Simulation summary

At the PBEsol level, La2MoN2O2 (P-6m2) (at 5 GPa) (remark: doubtful) shows a D(E) averaged from about 0.2 eV below to about 0.2 eV above EF of 0.289 states/eV per atom, a spin polarization near the Fermi level of -27.70 % and a highest spin moment of any atom of 0.897 μB. According to PET-MAD-S 1.6 (machine-learned potential), InAlN2 (P-4m2) (on the lattice of GaAlN2) has an elastic stiffness coefficient c44 of 108.0 GPa, a ν (Hill average) of 0.391, a vL (polycrystal) of 8.034 km/s, a transverse elastic wave velocity in the polycrystal of 3.398 km/s and a ΘD (elastic) of 515.9 K. According to rVV10, Na2PtH6 (Fm-3m) (+3% biaxial strain in the (001) plane) has a theoretical smallest direct gap of 4.115 eV. At the rev-vdW-DF2 level, TaMoTe4 (P-6m2) shows a ΔHf of -0.3 eV atom⁻¹.